Computed values

When Ir3NiSi8 in Pmmm is calculated with LAK, the N(E) within ~0.4 eV of EF is 0.253 states/eV per atom.